When an O atom (bonded to 2 In and 2 Zn; 3.75 Å from the defect) at interstitial H (charge -1; as a hydroxyl; nearest metals Zn at 2.5 Å, In at 2.5 Å, Zn at 2.6 Å, Zn at 2.6 Å and In at 2.7 Å) in a-In–Ga–Zn–O with cation ratio In:Ga:Zn = 1:1:4 is calculated with HSE06 on r²SCAN geometries (remark: such values missed their lab check; a learned potential made the glass; it may ionize in a larger cell; metals trap two of the electrons, and in HSE06 such forms are almost never as stable as charge +1; includes a lasting rearrangement of the glass), the oxygen-17 quadrupolar coupling C_Q is 3.20 MHz.
We ran r2SCAN on Zrᵢ migration in baddeleyite-type HfO₂ (path: the lowest for long-range travel along one line, charge +2) (remark: a rival form or path lies close; not checked against measurements) and found that its minimum eigenvalue of ΔP_ij = P_ij(saddle) − ⟨P_ij(ground state)⟩, averaged over orientations, P being the elastic dipole tensor (positive for expansion) is 9.6 eV, its intermediate principal value of the saddle-point elastic dipole tensor relative to the orientation-averaged ground state (positive = expansive) is 13.8 eV and its ΔP_max, largest principal elastic dipole of the transition state after subtracting the orientation-averaged ground-state dipole (positive for dilatation of the crystal) is 17.0 eV.
When the elementary step SiH₂Cl* → SiH₂* + Cl* on Si-terminated MoSi₂(101̄1) (hexagonal phase) is calculated with RPBE//rev-vdW-DF2 (remark: not checked against measurements; a pose with a barely broken bond is lower), the surface reaction energy ΔE, each adsorbate in its own cell is -0.40 eV.
We ran RPBE on the SbH₃ adsorption complex on clean Cu(111) (coverage 1.14 per nm², intact) (remark: the same calculation in r2SCAN+rVV10 missed its lab check; at best metastable, as a reacted form is lower in r2SCAN+rVV10) and found that its adsorption energy (negative if bound) is -0.19 eV.
We ran HSE06 on O_i defect in amorphous In-Zn oxide, cation ratio In:Zn = 5:1 (at a site where it rests at charge 0 as a peroxide ion, with O bonded to Zn at 2.05 Å, In at 2.30 Å, In at 2.37 Å, and O bonded to In at 2.12 Å, In at 2.23 Å, In at 2.39 Å) (remark: a learned potential made the glass; not checked against measurements, and a related check on crystals missed; a single hole may be bound too weakly; one site in one model; includes a lasting rearrangement of the glass) and found that its effective correlation energy U is 0.64 eV.
When an O atom (bonded to 2 In and 2 Ga; 3.69 Å from the defect) at an O vacancy holding one H (charge +1; as H on metal; the missing O was bonded to 3 In and 1 Ga; nearest metals In at 1.9 Å, In at 2.2 Å, In at 2.6 Å, Ga at 2.7 Å and In at 3.8 Å) in amorphous In-Ga-Zn oxide (In:Ga:Zn = 3:2:1) is calculated with r2SCAN (remark: not checked against measurements; a learned potential made the glass; without the cell's charged background, about 0.2 eV higher per unit of positive charge; with the core hole its sign may differ), the O 1s binding energy shift in the initial-state approximation, relative to the O mean in the pristine film is 0.39 eV and the initial-state O 1s core-level shift (CLS) from the same atom's binding energy in the pristine structure is -0.03 eV.
We ran ωB97X-D3(BJ) on the gas-phase reaction Zr(N(CH3)2)4 + cyclo[NHSiH2NHSiH2] → Zr(cyclo[NSiH2NHSiH2])(N(CH3)2)3 + HN(CH3)2 (second reactant: a molecular model of a silazane ring of two Si; surface modeled: silicon nitride) (remark: a structure keeps a stray imaginary mode) and found that its molar reaction entropy Δ_rS at T = 298 K and p = 1 bar is 4.7 J/(mol K) and its change in zero-point energy on reaction is 6.0 kJ mol⁻¹.
When wurtzite ZnO with Sr on 4.17% of the cation sites (stress-free, one quasi-random Zn46Sr2O48 cell, uniform polarization reversal through the layered hexagonal structure) is calculated with r²SCAN+rVV10 (remark: not checked against measurements), the ΔE_sw (switching barrier) is 116.2 meV per formula unit, the relative energy of the reversed state (initial state = 0, dopants not redistributed) is 0.0 meV per formula unit and the ½ΔP on switching, c-axis component is 83.2 μC/cm².
We ran r2SCAN on Cl substituting for Sc at the Σ3 (112)[1-10] symmetric tilt grain boundary in L12 Al3Sc (1.22 solute atoms per nm²) and found that its nearest-neighbour Cl–Al spacing (minimum) is 2.57 Å, its nearest-neighbour Cl–Sc spacing (minimum) is 2.63 Å, its net Bader charge of the Cl solute atom is -1.01 e and its Δδ_n (normal expansion, relative to clean GB) is 0.13 Å.
We ran RPBE//rev-vdW-DF2 on the reaction TiBr4* + Al* → TiBr3* + AlBr* on Al-terminated Al3Ti(110) (remark: the program warned about an electronic state) and found that its activation energy E_a (reference: reactants adsorbed separately) is 0.47 eV.
When Hf in place of Zr at the 180° domain wall on (100) in polar orthorhombic (Pca21) Hf0.5Zr0.5O2 (with the tetragonal pattern kept and the polar layers in register, cations ordered in planes that alternate along c, charge 0, defect at (0.5, 0, 0.5) of the non-polar parent's cell, one defect per 51 Å² of wall, wall moving with oxygen staying in its cation tetrahedron) is calculated with r²SCAN on r²SCAN+rVV10 geometries (remark: not checked against measurements; depends on the cell's width), the energy barrier for moving the defect-free domain wall over the same wall area is 0.292 eV.
We ran transition-state theory on HSE06-D3(BJ)//r²SCAN+rVV10 with a CCSD(T) cluster correction on the etch step (*Si)SiCl3 + H2O(g) → *SiH + SiCl3(OH)(g) (H2O breaking the last Si-Si back bond) on Si(111), with one H on each top Si atom (1.15 nm² cell) (remark: r2SCAN+rVV10 missed its lab check on barriers) and found that its log10 of the reaction rate per free site in s⁻¹ from the gas phase at 1 Torr and 25 °C is -28.6, its log10 of the reaction rate per free site in s⁻¹ from the gas phase at 1 Torr and 250 °C is -15.3, its log10 of the reaction rate per free site in s⁻¹ from the gas phase at 1 Torr and 600 °C is -8.1 and its log₁₀[k(25 °C)/s⁻¹] for reaction from the adsorbed complex is -22.5.